Q: What does HSE12s give for ordered NbAs0.25P0.75 (C2, monoclinic) (-0.75% isotropic strain within the (001) plane)?
A: The calculated energy gap is 0.00 eV.

Task: estimate the hybrid DFT (HSE06) result for In6GaP4As3 (R3m, rhombohedral).
Answer: calculated energy gap 0.80 eV

Q: What does hybrid DFT (HSE06) give for Ca3SeC3 (Cmmm, orthorhombic)?
A: The calculated energy gap is 1.02 eV.

Task: estimate the r2SCAN+D3(BJ) result for GaAl4P5 (R3m).
Answer: calculated energy gap 1.82 eV

Task: estimate the DFT (PBEsol) result for CoPt3 (Pm-3m, cubic) (applied [110]–[001] shear of +1.2%).
Answer: calculated energy gap 0.00 eV

Task: estimate the hybrid DFT (HSE06) result for TaB2 (R-3m, rhombohedral).
Answer: calculated energy gap 0.00 eV
Measurements on TaB2 (P6/mmm) find a band gap of 0 eV (metallic, no gap).

Task: estimate the hybrid DFT (HSE06) result for SiO2 (C222_1, orthorhombic) (under 6 GPa pressure).
Answer: calculated energy gap 7.83 eV
As measured, SiO2 (quartz, P3121) at ambient pressure has a band gap of 9.0 eV (approximate).

Task: estimate the LAK result for Si2Ge3C (Imm2, orthorhombic) (under 5 GPa pressure) (remark: doubtful: the gap is so narrow that the bands may be crossed or inverted).
Answer: calculated energy gap 0.12 eV

Task: estimate the hybrid DFT (HSE06) result for Eu2PdCuP2 (P-6m2, hexagonal) (lattice parameters set to Ca2PdCuP2 values).
Answer: calculated energy gap 0.00 eV

Task: estimate the HSE12s result for Au3GaBi2 (I4/mmm).
Answer: calculated energy gap 0.00 eV

Q: What does hybrid DFT (HSE06) give for MgYSn2 (P4/mmm, tetragonal)?
A: The calculated energy gap is 0.00 eV.

Task: estimate the HSE06+D3 result for ordered MgBr0.5I1.5 (Pm, monoclinic) ([010] axis strained uniaxially by +1.5%).
Answer: calculated energy gap 4.52 eV

Task: estimate the DFT (LDA) result for GaS (C2/m, monoclinic).
Answer: calculated energy gap 1.56 eV
When GaS (β) is measured, the band gap is 2.5 eV (indirect).

Task: estimate the HSE06+D3(BJ) result for Hf2SnS2Se4 (P3m1).
Answer: calculated energy gap 0.94 eV

Task: estimate the GW (G₀W₀@r2SCAN) result for 27R-SiC (R3m, rhombohedral) ([1-100] axis strained uniaxially by +3%).
Answer: calculated energy gap 2.61 eV
In the lab, unstrained SiC (phase not stated) shows a band gap of 2.3 eV (298 K, one of two polymorphs).

Q: What does hybrid DFT (HSE06) give for Zr3CoPtNiAl3 (P-6)?
A: The calculated energy gap is 0.00 eV.